Calculated properties

## amorphous InGaZnO_x (In/Ga/Zn molar ratio 2/3/1), O atom (bonded to 2 In and 1 Ga at 1.88 to 2.04 Å), quenched structure 5, no defects
LAK on r²SCAN geometries results
remark: such values missed their lab check; a learned potential made the glass
¹⁷O quadrupole coupling constant (C_Q): 4.87 MHz

## a-InZnO (In:Zn = 2:1), O atom (bonded to 3 In and 1 Zn; 3.81 Å from the defect) at an O vacancy holding one H (charge -1; as H on metal; the missing O was bonded to 3 In; nearest metals In at 1.9 Å, In at 2.0 Å, In at 2.7 Å, Zn at 3.0 Å and Zn at 3.1 Å)
r2SCAN results
remark: such values missed their lab check; a learned potential made the glass; it may ionize in a larger cell; metals trap two of the electrons, and in HSE06 such forms are almost never as stable as charge +1
¹⁷O quadrupole coupling constant (C_Q): 3.52 MHz
η$_{Q}$: 0.41

## amorphous InGaZnO_x (In/Ga/Zn molar ratio 3/2/1), O atom (bonded to 1 In and 2 Ga; 3.08 Å from the defect) at an O vacancy holding two H (charge +2; as one H on metal and a hydroxyl; the missing O was bonded to 1 In, 1 Ga and 1 Zn; nearest metals Zn at 1.9 Å, Ga at 1.9 Å, In at 2.3 Å, Ga at 3.3 Å and In at 3.7 Å)
r2SCAN results
remark: such values missed their lab check; a learned potential made the glass
¹⁷O quadrupole coupling constant (C_Q): 5.17 MHz
η$_{Q}$: 0.36

## a-InZnO (In:Zn = 1:5), O atom (bonded to 2 In and 2 Zn; 3.00 Å from the defect) at interstitial H (charge -1; as a hydroxyl; nearest metals Zn at 2.4 Å, Zn at 2.4 Å, Zn at 2.6 Å, Zn at 2.8 Å and In at 2.9 Å)
HSE06 on r²SCAN geometries results
remark: such values missed their lab check; a learned potential made the glass; it may ionize in a larger cell; metals trap two of the electrons, and in HSE06 such forms are almost never as stable as charge +1
¹⁷O quadrupole coupling constant (C_Q): 3.01 MHz

## a-GaZnO (Ga:Zn = 1:5), O atom (bonded to 4 Zn; 1.91 Å from the defect) at interstitial H (charge +1; as a hydroxyl; nearest metals Zn at 2.4 Å, Zn at 2.5 Å, Zn at 2.6 Å, Zn at 2.8 Å and Zn at 2.8 Å)
r2SCAN results
remark: such values missed their lab check; a learned potential made the glass
¹⁷O quadrupole coupling constant (C_Q): 4.25 MHz
η$_{Q}$: 0.76

## amorphous InGaZnO_x (In/Ga/Zn molar ratio 2/1/1), O atom (bonded to 1 In and 2 Ga; 2.00 Å from the defect) at interstitial H (charge +1; as a hydroxyl; nearest metals Ga at 2.4 Å, Ga at 2.6 Å, Ga at 2.8 Å, In at 3.1 Å and Zn at 3.1 Å)
r2SCAN results
remark: such values missed their lab check; a learned potential made the glass
¹⁷O quadrupole coupling constant (C_Q): -3.95 MHz
η$_{Q}$: 0.88

## a-InZnO (In:Zn = 1:3), O atom (bonded to 3 In and 1 Zn; to 2 In and 2 Zn without the defect; 3.19 Å from the defect) at an O vacancy holding one H (charge -1; as H on metal; the missing O was bonded to 3 In and 1 Zn; nearest metals In at 1.6 Å, In at 2.0 Å, Zn at 2.3 Å, In at 2.7 Å and In at 3.6 Å)
LAK on r²SCAN geometries results
remark: such values missed their lab check; a learned potential made the glass; it may ionize in a larger cell; metals trap two of the electrons, and in HSE06 such forms are almost never as stable as charge +1
¹⁷O quadrupole coupling constant (C_Q): 2.16 MHz

## a-InZnO (In:Zn = 1:2), O atom (bonded to 1 In and 3 Zn; 3.79 Å from the defect) at interstitial H (charge +1; as a hydroxyl; nearest metals Zn at 2.3 Å, Zn at 2.5 Å, Zn at 2.5 Å, In at 2.6 Å and Zn at 2.7 Å)
HSE06 on r²SCAN geometries results
remark: such values missed their lab check; a learned potential made the glass; the sign means little, as η is near 1
¹⁷O quadrupole coupling constant (C_Q): -2.79 MHz

## amorphous InGaZnO_x (In/Ga/Zn molar ratio 1/2/1), O atom (bonded to 1 In, 2 Ga and 1 Zn; to 2 Ga and 1 Zn without the defect; 2.78 Å from the defect) at an O vacancy holding one H (charge +1; as H on metal; the missing O was bonded to 1 In and 2 Ga; nearest metals Ga at 1.9 Å, In at 2.1 Å, Ga at 2.4 Å, Zn at 2.8 Å and In at 3.6 Å)
LAK on r²SCAN geometries results
remark: such values missed their lab check; a learned potential made the glass
¹⁷O quadrupole coupling constant (C_Q): 2.10 MHz

## amorphous In-Ga oxide (In:Ga = 1:1), O atom (bonded to 1 In and 2 Ga; 1.79 Å from the defect) at an O vacancy with one H 2.4 Å away (charge -1; as H on metal; the missing O was bonded to 1 In and 2 Ga; the metals nearest to the vacant site are Ga at 1.3 Å, In at 1.9 Å, Ga at 2.2 Å, Ga at 3.6 Å and In at 3.6 Å)
LAK on r²SCAN geometries results
remark: such values missed their lab check; a learned potential made the glass; metals trap two of the electrons, and in HSE06 such forms are almost never as stable as charge +1
¹⁷O quadrupole coupling constant (C_Q): 4.85 MHz

## InGaZnO$_{4}$ in the amorphous phase, O atom (bonded to 1 In and 2 Ga; 2.96 Å from the defect) at an O vacancy holding one H (charge -1; as H on metal; the missing O was bonded to 1 In, 2 Ga and 1 Zn; nearest metals Zn at 1.9 Å, Ga at 1.9 Å, In at 2.5 Å, Ga at 2.9 Å and Ga at 3.1 Å)
r2SCAN results
remark: such values missed their lab check; a learned potential made the glass; it may ionize in a larger cell; metals trap two of the electrons, and in HSE06 such forms are almost never as stable as charge +1; includes a lasting rearrangement of the glass
¹⁷O quadrupole coupling constant (C_Q): 5.61 MHz
η$_{Q}$: 0.35

## amorphous Ga-Zn oxide (Ga:Zn = 1:2), O atom (bonded to 1 Ga and 3 Zn; 2.86 Å from the defect) at an O vacancy holding one H (charge +1; as H on metal; the missing O was bonded to 1 Ga and 3 Zn; nearest metals Ga at 1.8 Å, Zn at 2.0 Å, Zn at 2.3 Å, Zn at 3.1 Å and Ga at 3.4 Å)
LAK on r²SCAN geometries results
remark: such values missed their lab check; a learned potential made the glass; includes a lasting rearrangement of the glass; the sign means little, as η is near 1
¹⁷O quadrupole coupling constant (C_Q): 2.19 MHz

## a-InGaO (In:Ga = 3:1), O atom (bonded to 2 In and 1 Ga; 2.92 Å from the defect) at an O vacancy with one H 3.6 Å away (charge -1; as H on metal; the missing O was bonded to 3 In and 1 Ga; the metals nearest to the vacant site are Ga at 1.3 Å, In at 1.7 Å, In at 2.6 Å, In at 2.6 Å and In at 3.7 Å)
r2SCAN results
remark: such values missed their lab check; a learned potential made the glass; metals trap two of the electrons, and in HSE06 such forms are almost never as stable as charge +1
¹⁷O quadrupole coupling constant (C_Q): 4.31 MHz
η$_{Q}$: 0.69

## amorphous In-Ga-Zn oxide (In:Ga:Zn = 3:1:1), O atom (bonded to 3 In and 1 Zn; 2.71 Å from the defect) at an O vacancy holding one H (charge -1; as H on metal; the missing O was bonded to 2 In, 1 Ga and 1 Zn; nearest metals Zn at 2.0 Å, Ga at 2.1 Å, In at 2.3 Å, In at 2.5 Å and In at 3.2 Å)
r2SCAN results
remark: such values missed their lab check; a learned potential made the glass; it may ionize in a larger cell; metals trap two of the electrons, and in HSE06 such forms are almost never as stable as charge +1
¹⁷O quadrupole coupling constant (C_Q): 3.06 MHz
η$_{Q}$: 0.46

## amorphous InGaZnO_x (In/Ga/Zn molar ratio 1/1/2), O atom (bonded to 1 In, 1 Ga and 2 Zn; 3.34 Å from the defect) at an O vacancy with one H 4.8 Å away (charge -1; as H on metal; the missing O was bonded to 1 In and 2 Zn; the metals nearest to the vacant site are In at 1.4 Å, Zn at 2.0 Å, Zn at 2.5 Å, Zn at 3.1 Å and Zn at 3.3 Å)
LAK on r²SCAN geometries results
remark: such values missed their lab check; a learned potential made the glass; metals trap two of the electrons, and in HSE06 such forms are almost never as stable as charge +1
¹⁷O quadrupole coupling constant (C_Q): -3.46 MHz

## a-InGaO (In:Ga = 2:1), O atom (bonded to 3 In and 1 Ga at 1.90 to 2.26 Å), quenched structure 6, no defects
r²SCAN with semicore states results
remark: such values missed their lab check; a learned potential made the glass
¹⁷O quadrupole coupling constant (C_Q): 1.96 MHz

## amorphous Ga2O3, O atom (bonded to 3 Ga; 2.82 Å from the defect) at an O vacancy (charge +2; the missing O was bonded to 4 Ga; nearest metals Ga at 2.1 Å, Ga at 2.2 Å, Ga at 2.3 Å, Ga at 2.5 Å and Ga at 3.4 Å)
HSE06 on r²SCAN geometries results
remark: such values missed their lab check; a learned potential made the glass
¹⁷O quadrupole coupling constant (C_Q): 5.71 MHz

## amorphous InGaZnO_x (In/Ga/Zn molar ratio 1/3/2), O atom (bonded to 3 Ga and 1 Zn; 2.92 Å from the defect) at an O vacancy (charge 0; the missing O was bonded to 1 Ga and 3 Zn; nearest metals Zn at 1.2 Å, Ga at 1.4 Å, Zn at 3.0 Å, Zn at 3.2 Å and Ga at 3.2 Å)
HSE06 on r²SCAN geometries results
remark: such values missed their lab check; a learned potential made the glass; includes a lasting rearrangement of the glass
¹⁷O quadrupole coupling constant (C_Q): 2.87 MHz

## amorphous InGaZnO_x (In/Ga/Zn molar ratio 4/1/1), O atom (bonded to 1 In, 1 Ga and 2 Zn; 2.69 Å from the defect) at an O vacancy holding two H (charge +2; as one H on metal and a hydroxyl; the missing O was bonded to 3 In and 1 Zn; nearest metals In at 2.1 Å, In at 2.3 Å, Zn at 2.3 Å, In at 2.6 Å and Ga at 3.3 Å)
LAK on r²SCAN geometries results
remark: such values missed their lab check; a learned potential made the glass; the sign means little, as η is near 1
¹⁷O quadrupole coupling constant (C_Q): 2.58 MHz

## amorphous In-Zn oxide (In:Zn = 1:1), O atom (bonded to 2 In and 2 Zn; to 2 In and 1 Zn without the defect; 2.71 Å from the defect) at interstitial H (charge -1; as H on metal; nearest metals In at 1.9 Å, Zn at 2.0 Å, In at 2.2 Å, In at 3.0 Å and In at 3.4 Å)
HSE06 on r²SCAN geometries results
remark: such values missed their lab check; a learned potential made the glass; usually not the lowest form at this charge; includes a lasting rearrangement of the glass
¹⁷O quadrupole coupling constant (C_Q): -3.13 MHz

## amorphous InGaZnO_x (In/Ga/Zn molar ratio 2/1/3), O atom (bonded to 1 In, 1 Ga and 2 Zn; 3.02 Å from the defect) at interstitial H (charge -1; as H on metal; nearest metals Zn at 1.7 Å, Zn at 1.9 Å, Zn at 2.5 Å, Zn at 2.8 Å and Zn at 3.1 Å)
LAK on r²SCAN geometries results
remark: such values missed their lab check; a learned potential made the glass; usually not the lowest form at this charge; includes a lasting rearrangement of the glass
¹⁷O quadrupole coupling constant (C_Q): -1.96 MHz

## amorphous Ga-Zn oxide (Ga:Zn = 5:1), O atom (bonded to 3 Ga at 1.81 to 2.10 Å), defect-free, quenched sample 3
LAK on r²SCAN geometries results
remark: such values missed their lab check; a learned potential made the glass
¹⁷O quadrupole coupling constant (C_Q): 4.81 MHz

## amorphous InGaZnO_x (In/Ga/Zn molar ratio 3/1/2), O atom (bonded to 2 In, 1 Ga and 1 Zn; 3.38 Å from the defect) at interstitial H (charge -1; as a hydroxyl; nearest metals Zn at 2.6 Å, In at 2.8 Å, Ga at 2.8 Å, In at 2.8 Å and Zn at 2.9 Å)
LAK on r²SCAN geometries results
remark: such values missed their lab check; a learned potential made the glass; it may ionize in a larger cell; metals trap two of the electrons, and in HSE06 such forms are almost never as stable as charge +1
¹⁷O quadrupole coupling constant (C_Q): -1.61 MHz

## a-InGaO (In:Ga = 1:2), O atom (bonded to 1 In and 2 Ga; 3.03 Å from the defect) at interstitial H (charge -1; as H on metal; nearest metals Ga at 1.7 Å, In at 1.9 Å, Ga at 3.1 Å, Ga at 3.2 Å and In at 3.2 Å)
HSE06 on r²SCAN geometries results
remark: such values missed their lab check; a learned potential made the glass; usually not the lowest form at this charge; includes a lasting rearrangement of the glass
¹⁷O quadrupole coupling constant (C_Q): 4.66 MHz